First-principles data

formula & symmetry & system & theory & calculated band gap [eV] & experimental value \\
\hline
hexagonal W4GaGeC2 & P-6m2 & on the lattice of V4GaGeC2 & hybrid DFT (HSE06) & 0.00 & - \\
zinc-blende cadmium(II) sulfide & - & +1% biaxial strain in the (110) plane, other dimensions held & hybrid DFT (HSE06) & 1.82 & unstrained CdS (zincblende, F-43m): band gap 2.4 eV (300 K, direct) \\
Ga3SbN2 & Cmc21 & - & hybrid DFT (HSE06) & 1.33 & - \\
monoclinic ordered Sc0.5Al0.25Ga0.25N & C2/m & -1.2% biaxial strain in the (001) plane & DD-r2SCANH & 2.45 & - \\
tetragonal AgPbSeF & P4/nmm & - & RS-DDH & 1.92 & - \\
cubic IrPtCuGa & F-43m & - & hybrid DFT (HSE06) & 0.00 & - \\
cubic LiPd2H & Fd-3m & - & DFT-PBEsol & 0.00 & - \\
monoclinic PNO & Cc & +2% biaxial strain in the (001) plane & hybrid DFT (HSE06) & 6.64 & - \\